Computed values

HSE predicts that CsCoBr3 [C2/m] has a computed E_g^dir of 3.95 eV. HSE gives Na2TbWO4(PO4) [Ibca] (remark: 4f levels left out) a computed E_g^dir of 6.48 eV, a computed SOC-corrected band gap of 6.41 eV and a computed lowest direct bandgap including spin-orbit interaction of 6.43 eV. r2SCAN+U+rVV10 gives CsDyVBr6 [P312] (remark: 4f levels left out) a computed E_g^dir of 3.22 eV. HSE predicts that Na3ReCl7 [Cm] has a computed E_g^dir of 3.21 eV. GW (G₀W₀@r2SCAN) predicts that FeTiO3 [P1] has a computed E_g^dir of 1.14 eV, a computed SOC-corrected band gap of 1.06 eV, a QP weight at the VBM of 0.55 and a Z(CBM) of 0.64. HSE predicts that LiCeBiS4 [Imma] has a computed E_g^dir of 1.65 eV, a computed SOC-corrected band gap of 1.48 eV and a computed lowest direct bandgap including spin-orbit interaction of 1.48 eV. HSE predicts that Tl2CeS3 [C2/m] has a computed E_g^dir of 1.21 eV, a computed SOC-corrected band gap of 1.04 eV and a computed lowest direct bandgap including spin-orbit interaction of 1.08 eV. HSE predicts that BaGeMoO6 [P312] has a computed E_g^dir of 3.05 eV and a computed SOC-corrected band gap of 3.03 eV. r²SCAN predicts that LiAl(SeO4)2 [C2/m] has a computed E_g^dir of 4.01 eV. r2SCAN+rVV10 gives RbLiPb2Cl6 [R3] a computed E_g^dir of 3.84 eV and a computed SOC-corrected band gap of 2.69 eV. HSE predicts that Tl2AgScF6 [I4/m] has a computed E_g^dir of 4.58 eV, a computed SOC-corrected band gap of 4.19 eV and a computed lowest direct bandgap including spin-orbit interaction of 4.35 eV. HSE predicts that C12H21NO3S [P21] has a computed E_g^dir of 6.17 eV and a computed SOC-corrected band gap of 6.17 eV. HSE predicts that Sr2PdInO6 [P21/c] has a computed E_g^dir of 0.39 eV. HSE gives C18H32CuN2O8P2 [P-1] a computed E_g^dir of 3.75 eV. HSE gives AlV3O9 [C2/c] a computed E_g^dir of 3.90 eV and a computed SOC-corrected band gap of 3.90 eV. HSE predicts that Li2TaO3 [Fddd] has a computed E_g^dir of 1.82 eV, a computed SOC-corrected band gap of 1.52 eV and a computed lowest direct bandgap including spin-orbit interaction of 1.82 eV. HSE gives dimer-phase Cs3Sb2I9 a computed E_g^dir of 2.35 eV, a computed SOC-corrected band gap of 1.96 eV and a computed lowest direct bandgap including spin-orbit interaction of 2.21 eV. In the lab, Cs3Sb2I9 (layered perovskite, P-3m1) shows a band gap of 2.05 eV. r²SCAN gives Li6NI3 [I4/m] a computed E_g^dir of 3.27 eV and a computed SOC-corrected band gap of 3.13 eV. HSE predicts that K3NaIr2O9 [P63/mmc] has a computed E_g^dir of 0.79 eV. HSE predicts that HfNbO4 [I41md] has a computed E_g^dir of 1.53 eV. HSE predicts that Rb3Pb2NiF9 [P-3m1] has a computed E_g^dir of 5.34 eV and a computed SOC-corrected band gap of 4.40 eV. HSE gives MgV4O8 [C2] a computed E_g^dir of 2.08 eV. HSE predicts that C26H28CoN2O10 [P-1] has a computed E_g^dir of 3.99 eV. r²SCAN predicts that TlMgF5 [C2/c] has a computed E_g^dir of 3.86 eV and a computed SOC-corrected band gap of 3.86 eV. HSE gives RbK3Na2Cl6 [C2/m] a computed E_g^dir of 6.38 eV and a computed SOC-corrected band gap of 6.34 eV. r²SCAN predicts that NaTmGe2O6 [C2/c] (remark: 4f levels left out) has a computed E_g^dir of 4.31 eV. r2SCAN+rVV10 gives C21H25NO6 [P1] a computed E_g^dir of 3.50 eV. HSE gives RbCeAlS4 [P21/m] a computed E_g^dir of 1.37 eV and a computed SOC-corrected band gap of 1.28 eV. r2SCAN+rVV10 gives PtGeS3 [C2/m] a computed E_g^dir of 1.34 eV and a computed SOC-corrected band gap of 1.28 eV. HSE predicts that CsKH4 [P1] has a computed E_g^dir of 3.74 eV and a computed SOC-corrected band gap of 3.74 eV. r2SCAN+rVV10 gives CsKNpS3 [C2/c] a computed E_g^dir of 0.90 eV and a computed SOC-corrected band gap of 0.83 eV. HSE predicts that AcPdRuO6 [P-31c] has a computed E_g^dir of 2.51 eV.